First-principles data

formula  symmetry  functional  result
NiPt3S4  Fmmm  r²SCAN  mean interatomic distance between nickel and its 4 nearest neighbouring atoms 2.218 Å
NiPd5Si3  Amm2  r²SCAN  mean interatomic distance between nickel and its 4 nearest neighbouring atoms 2.575 Å
Ba2Mn2CoNiP4  C222  r²SCAN  mean interatomic distance between nickel and its 4 nearest neighbouring atoms 2.239 Å
La<sub>4</sub>Ni<sub>3</sub>Pt<sub>3</sub>Mn<sub>2</sub>Si<sub>8</sub>  C2  r²SCAN  mean interatomic distance between nickel and its 4 nearest neighbouring atoms 2.351 Å; mean interatomic distance between platinum and its 4 nearest neighbouring atoms 2.503 Å